First-principles data

clean Si(001)-(2×1), reaction NH3(g) → NH2* + H* (dissociative adsorption) at neighbouring atoms of two dimers in one row (bare Si and bare Si), A = 2.36 nm² per surface cell by RPBE//r²SCAN+rVV10 (remark: not checked against measurements; the path was followed in a higher electronic state) → reaction energy (from the separated reactants to the product) -1.41 eV
hydroxylated monoclinic HfO2(-111), with 2.3 terminal OH and 2.3 bridging OH per nm², reaction O-Hf(NMe2)3* + O → O-Hf(NMe2)2(NMeCH2)* + OH (hydrogen abstraction by a radical; following O-H* + Hf(NMe2)4 → O-Hf(NMe2)3* + HNMe2; the grafted Hf is bonded to two O of the surface), 1.31 nm² cell by rev-vdW-DF2//r²SCAN+rVV10 (remark: not checked against measurements) → reaction energy (from the separated reactants to the separated products) -0.84 eV, reaction energy (from the separated reactants to the separated products, at the best site found) -0.95 eV
Si0.5Ge0.5(100)-(2×1), with one Cl on each dimer atom, etch step (*Si)2(*SiCl)GeCl + Cl(g) → Ge-Cl-Si, with the radical bridging the two atoms whose bond has parted (Cl• breaking the Ge-Si dimer bond, from the Ge side), at a site where one Ge atom starts bonded to Cl at 2.16, Si at 2.40, Si at 2.41, Si at 2.46 Å, 1.22 nm² cell by rev-vdW-DF2//r²SCAN+rVV10 (remark: not checked against measurements; its electronic state is in doubt; one random arrangement of the alloy; other bonds change too; without the halogen atom's spin-orbit coupling) → reaction energy (from the separated reactants to the product) -1.55 eV
OH-terminated α-cristobalite SiO2(101), 4.9 single SiOH/nm², reaction Y-O-H* + Hf(NMe2)4 → Y-O-Hf(NMe2)3* + HNMe2 (next cycle's ligand exchange; following O-H* + YCp3 → O-Y(C5H5)2* + CpH and then O-Y(C5H5)2* + H2O → O-Y(C5H5)(OH)* + CpH and then O-Y(C5H5)(OH)* + H2O → O-Y(OH)2* + CpH; the grafted Y is bonded to three O and one OH of the surface), A = 1.63 nm² per surface cell by HSE06-D3(BJ)//r²SCAN+rVV10 (remark: not checked against measurements; a surface group had already gained or lost an atom, unlike in the equation; other bonds change too; the reference surface relaxed to a lower form; the starting fragment isn't quite the equation's) → reaction energy (from the separated reactants to the separated products) -2.97 eV
the reaction Rh(C2H4)2(Cp)* + O* → Rh(cyclo[CCHCHCHCH])(C2H4)2* + OH* on Rh(211) by r²SCAN+rVV10//rev-vdW-DF2 (remark: this method puts whole depositions too far uphill; the slab's lower magnetic state isn't used) → reaction energy (each species adsorbed separately) -1.70 eV
bare Mo(110), reaction MoOF4 → MoF4* + O* at a full inhibitor layer of acetylacetone (enol) (bound by Hacac → C5H7O2* + ½ H2; 3.3 per nm²), 1.54 nm² cell by rev-vdW-DF2//r²SCAN+rVV10 (remark: not checked against measurements) → reaction energy (from the separated reactants to the adsorbed products) 0.37 eV
the reaction BHBr* → BH* + Br* on W(110) by RPBE//rev-vdW-DF2 (remark: not checked against measurements) → reaction energy (each species adsorbed separately) -0.81 eV
otherwise hydrogen-terminated 4H-SiC(0001) surface with steps one bilayer high, reaction Cl* + H* → HCl(g) (recombinative desorption) at two neighbouring atoms of a step's edge (C-Cl and C-H), A = 2.62 nm² per surface cell by ωB97M-V//r²SCAN+rVV10 (remark: not checked against measurements) → reaction energy (to the separated products) 3.44 eV
amorphous Si3N4 with 4.3 NH2 and 4.3 NH per nm², etch step (*N)3SiF + HF(g) + H2O(g) → (*N)2SiF2 + *NH + H2O(g) (HF breaking the Si-N back bond, with H2O as the proton's relay), one Si at the site coordinated before the step to F at 1.59 Å and N at 1.73, 1.76 and 1.78 Å, 1.16 nm² simulation cell by RPBE//r²SCAN+rVV10 (remark: not checked against measurements; its edge-sharing tetrahedra may be unusually reactive; one patch of a glass that a learned potential made; one site of one small amorphous model; the surface is metastable, as it has a lower form) → reaction energy (from the separated reactants to the separated products) 0.29 eV
dissociation of adsorbed cyclo[CH(SiI2)CHCHCHCH] into adsorbed Cp and SiI2 on the Si-terminated C49-TiSi2(021) surface (lattice parameters a < c < b) by rev-vdW-DF2 (remark: not checked against measurements; an adsorbate has partly split) → reaction energy (each species adsorbed separately) -0.18 eV
AlN(0001), with NH2 on three in four of the top Al atoms and NH3 on the rest, reaction N-H* + Hf(NMe2)4 → N-Hf(NMe2)3* + HNMe2 (Hf(NMe2)4 = tetrakis(dimethylamido)hafnium), 1.00 nm² cell by ωB97M-V//r²SCAN+rVV10 (remark: not checked against measurements; includes a surface proton's move; the gaseous product is hardly bound there; the polar slab has an unscreened field) → reaction energy (from the separated reactants to the adsorbed products) -0.28 eV
decomposition of adsorbed Sc(CH3C(CH2)CH3)Cl2 to adsorbed ScCl2 and CH3C(CH2)CH3 species on the Al/Sc-terminated (111) surface of Al3Sc by RPBE//rev-vdW-DF2 (remark: this method puts whole depositions too far uphill) → reaction energy (each species adsorbed separately) 0.33 eV
hydrogen abstraction from HCOOH* by acac*, yielding HCOO* and Hacac*, on Ir(211), Hacac: acetylacetone (enol), acac: acetylacetonate by optB88-vdW//rev-vdW-DF2 (remark: not checked against measurements) → reaction energy (each species adsorbed separately) -0.60 eV
reaction Ru(chd)(CO)* → Ru(CO)* + chd* on Ru/Si-terminated CsCl-type RuSi(110), chd: 1,3-cyclohexadiene by optB88-vdW//rev-vdW-DF2 (remark: this method puts whole depositions too far uphill) → reaction energy (each species adsorbed separately) 0.98 eV
Al(C2H5)F* → AlF* + C2H5* on Al/Rh-terminated RhAl(110) by optB88-vdW//rev-vdW-DF2 (remark: this method puts whole depositions too far uphill) → reaction energy (each species adsorbed separately) 0.28 eV
MgO (100) surface, no adsorbates, ligand transfer O* + CCl4 → O-CCl3* + Cl*, which hands Cl to a top Mg atom (originally bonded to 5 O), surface area of 1.41 nm² per cell by r²SCAN+rVV10 (remark: not checked against measurements; the ligand ends on another atom) → reaction energy (from the separated reactants to the product) -1.50 eV
amorphous MoO3 slab with a surface OH density of 4.1 per nm², modeling the native oxide on molybdenum, reaction Ru(C6H6)(chd) → C12H13Ru* + H* (by C-H scission; Ru(C6H6)(chd) = (benzene)(1,3-cyclohexadiene)ruthenium), A = 1.46 nm² per cell by rev-vdW-DF2//r²SCAN+rVV10 (remark: not checked against measurements; one patch of a glass that a learned potential made) → reaction energy (from the separated reactants to the adsorbed products) -0.74 eV
dissociation of adsorbed C2H4 into adsorbed CH2CH and H on Cu(111) by RPBE//rev-vdW-DF2 (remark: not checked against measurements) → reaction energy (each species adsorbed separately) 0.81 eV
CHCHCHCHCCH* decomposition to CHCHCH* + CHCCH* on an Si-terminated PtSi(011) slab with axes labelled so that b < a < c by optB88-vdW//rev-vdW-DF2 (remark: not checked against measurements) → reaction energy (each species adsorbed separately) 0.13 eV
amorphous Al2O3 with 7.2 OH per nm², reaction [C5H7O2]* + Mo(MeCp)(CO)2(NO) → [C5H7O2]Mo(MeCp)(CO)(NO)* + CO (Mo(MeCp)(CO)2(NO) = dicarbonyl(methylcyclopentadienyl)(nitrosyl)molybdenum) at a full inhibitor layer of acetylacetone (enol) (bound by Hacac + OH* → C5H7O2* + H2O; 3.6 per nm²), 1.11 nm² cell by rev-vdW-DF2//r²SCAN+rVV10 (remark: not checked against measurements; one patch of a glass that a learned potential made; the slab has a lower form) → reaction energy (from the separated reactants to the adsorbed products) 0.92 eV, reaction energy (from the separated reactants to the separated products) 0.97 eV
TiNBr2_ad → TiBr2_ad + N_ad on TiN(100) (mixed N and Ti termination) by optB88-vdW//rev-vdW-DF2 (remark: this method puts whole depositions too far uphill) → reaction energy (each species adsorbed separately) 2.82 eV
the reaction SiCl4* → SiCl3* + Cl* on Si-terminated hexagonal MoSi2(10-11) by r²SCAN+rVV10//rev-vdW-DF2 (remark: not checked against measurements) → reaction energy (each species adsorbed separately) -0.85 eV
elementary step Ru(cyclo[CCHCHCHCH])(CH3)(CO)2(ads) → Ru(CH3)(CO)2(ads) + cyclo[CCHCHCHCH](ads) on the Ru(0001) surface by rev-vdW-DF2 (remark: this method puts whole depositions too far uphill) → reaction energy (each species adsorbed separately) 0.82 eV
splitting of surface-bound SiF4 into surface-bound SiF3 and one fluorine adatom on the nickel/silicon-terminated (010) face of NiSi (b the shortest axis, c the longest) by optB88-vdW//rev-vdW-DF2 (remark: not checked against measurements) → reaction energy (each species adsorbed separately) -0.74 eV
surface step TiF4* + AlCl3* → AlCl3F* + TiF3* on the aluminum-terminated (110) face of Al3Ti by RPBE//rev-vdW-DF2 (remark: this method puts whole depositions too far uphill) → reaction energy (each species adsorbed separately) 0.90 eV
dissociation of adsorbed CH3C(CH3)OH into adsorbed CH3C(CH3)O and H on Co(0001) by RPBE//rev-vdW-DF2 (remark: not checked against measurements) → reaction energy (each species adsorbed separately) -0.70 eV
elementary step SiHF3* + * → SiF3* + H* on NiSi2(111) with Si termination by optB88-vdW//rev-vdW-DF2 (remark: not checked against measurements) → reaction energy (each species adsorbed separately) -0.59 eV
reaction CpH* → (Cp)* + H* on Al/Ni-terminated NiAl(110) precovered with 6.4 Al(CH3) per nm², in-plane cell area 0.94 nm² by r²SCAN+rVV10//rev-vdW-DF2 (remark: not checked against measurements) → reaction energy (each species adsorbed separately) 1.15 eV
the reaction Co(acac)3* → Co(acac)2* + acac* on Co/Si-terminated CoSi(100), acac: acetylacetonate by rev-vdW-DF2 (remark: this method puts whole depositions too far uphill) → reaction energy (each species adsorbed separately) -1.73 eV
fluorinated monoclinic ZrO2(-111), with 18.0 F per nm², etch step *ZrF5 + *O + HF(g) + H2O(g) → *ZrF5-F + *O-H + H2O(g) (HF splitting its H-F bond over ZrF5 and O, with H2O as the proton's relay), 1.33 nm² cell by ωB97M-V//r²SCAN+rVV10 (remark: not checked against measurements; other bonds change too; the product is barely a minimum; the product isn't quite the equation's; the surface is metastable, as it has a lower form) → reaction energy (from the separated reactants to the adsorbed products, before desorption) -0.82 eV, desorption energy of the gaseous product 0.89 eV
bare CoSi2(111), ending in a Si-Co-Si trilayer, reaction Hf(NMe2)4 → Hf(NMe2)3* + NMe2* (Hf(NMe2)4 = tetrakis(dimethylamido)hafnium), 1.10 nm² cell by rev-vdW-DF2//r²SCAN+rVV10 (remark: not checked against measurements) → reaction energy (from the separated reactants to the adsorbed products) -2.90 eV
otherwise clean Ge(001)-2×1, reaction C2H5* → H* + C2H4(g) (β-hydride elimination; the group's β H atom goes to a surface Ge atom that is two bonds from its site) at the two atoms of one dimer (Ge-C2H5 and Ge-H), 2.56 nm² cell by rev-vdW-DF2//r²SCAN+rVV10 (remark: not checked against measurements) → reaction energy (to the separated products) 1.76 eV, reaction energy (to the adsorbed products, before desorption) 1.24 eV, desorption energy of the gaseous product 0.51 eV